First-principles data

Q: What does r2SCAN's bands fitted to HSE06's (with spin-orbit coupling) give for AgZn2InTe4 in I-4 (temperature: 600, bands: hse06, carriers: electrons, doping: 19)?
A: The HSE06 band gap of the underlying bands, including spin–orbit coupling is 1.09 eV.

Task: estimate the HSE06 hybrid DFT result for mullite-type Al5O9B.
Answer: κ_lat (a axis, 300 K, HSE06 BTE) 11.66 W m-1 K-1, κ_lat along the b axis at room temperature from the phonon Boltzmann equation in HSE06 6.88 W m-1 K-1, κL along c at room temperature (HSE06, phonon BTE) 9.56 W m-1 K-1, phonon mean-free-path at a normalised accumulated thermal conductivity of 0.5 at room temperature (Peierls–Boltzmann equation, HSE06) 65.5 nm, average lattice thermal conductivity without isotope scattering at room temperature from the Boltzmann transport equation using HSE06 9.39 W m-1 K-1 and fraction of the scattering of heat-carrying phonons arising from four-phonon (4ph) processes in an HSE06 Boltzmann transport calculation at room temperature 9.4 %
Measurements on it find a thermal conductivity of 4.96 W/(m K) (ceramic, 298 K, 99% dense).

Task: estimate the the Boltzmann equation for a metal (on r2SCAN's electron-phonon coupling, with PBEsol's spin-orbit correction) result for hexagonal Bi3In3Zr10 in No. 189.
Answer: r2SCAN electron mean free path at room temperature, including any spin-orbit correction 3.7 nm, phonon contribution to the electrical resistivity at room temperature at the r2SCAN level, with any spin-orbit coupling (SOC) correction included 85.78 micro-ohm cm, electrical resistivity of a square nanowire 8 nm wide at room temperature (r2SCAN, with any SOC correction) 60.3 micro-ohm cm, τ_Drude(300 K) 11.3 fs, resistivity along the most resistive direction divided by that along the least resistive (r²SCAN, any spin-orbit correction included) 2.66 and r2SCAN electron-phonon resistivity at room temperature in the lowest-resistivity direction, including any SOC correction 50.07 micro-ohm cm

Task: estimate the r2SCAN+U result for triclinic SrMgVP2O8 in No. 2.
Answer: maximum local magnetic moment 2.21 μB, μ0M 0.00 T and energy of the lowest non-ferromagnetic order relative to the ferromagnetic state -42 meV per magnetic atom